First-principles data

gaseous ScF2⁻, singlet, anion of: scandium difluoride; B2GP-PLYP-D3(BJ)//ωB97X-D3(BJ); electronic energy of the triplet relative to the singlet: 0.65 eV
gaseous Ta(O)Me, name: methyloxotantalum; ωB97M-V//ωB97X-D3(BJ) (remark: spin-contaminated); electronic energy of the triplet relative to the singlet: 0.15 eV
gaseous TaOCl2⁻, singlet, anion of: dichlorooxotantalum; ωB97M-V//ωB97X-D3(BJ); electronic energy of the triplet relative to the singlet: 0.32 eV
gaseous PBr2⁻, singlet, anion of: phosphorus dibromide; PBE0-D3(BJ)//ωB97X-D3(BJ); electronic energy of the triplet relative to the singlet: 0.18 eV
gaseous IrCl3Br⁺, singlet, cation of: bromotrichloroiridium; PBE0-D3(BJ)//ωB97X-D3(BJ); electronic energy of the triplet relative to the singlet: 0.39 eV
gaseous OsO2Cl⁺, singlet, cation of: chlorodioxoosmium; r²SCAN-D4//ωB97X-D3(BJ); electronic energy of the triplet relative to the singlet: 0.42 eV
gaseous ScI2⁻, singlet, anion of: scandium diiodide; ωB97M-V//ωB97X-D3(BJ) (remark: spin-contaminated); electronic energy of the triplet relative to the singlet: 0.29 eV
gaseous Cu(NMe2)2⁺, singlet, cation of: bis(dimethylamido)copper; B2GP-PLYP-D3(BJ)//ωB97X-D3(BJ) (remark: a ground state's spin is unsure); electronic energy of the triplet relative to the singlet: 0.05 eV
gaseous MoH(CO)4⁺, singlet, cation of: tetracarbonylhydridomolybdenum; PBE0-D3(BJ)//ωB97X-D3(BJ); electronic energy of the triplet relative to the singlet: 0.51 eV
gaseous Ta(NtBu)(NH2), name: amido(tert-butylimido)tantalum; B2GP-PLYP-D3(BJ)//ωB97X-D3(BJ) (remark: spin-contaminated); electronic energy of the triplet relative to the singlet: 0.38 eV
gaseous Rh(C2H4)2⁺, singlet, cation of: bis(ethylene)rhodium; PBE0-D3(BJ)//ωB97X-D3(BJ) (remark: a ground state's spin is unsure); electronic energy of the triplet relative to the singlet: 0.09 eV
gaseous Hf(NEtMe)⁺, singlet, cation of: (ethylmethylamido)hafnium; PBE0-D3(BJ)//ωB97X-D3(BJ); electronic energy of the triplet relative to the singlet: 0.30 eV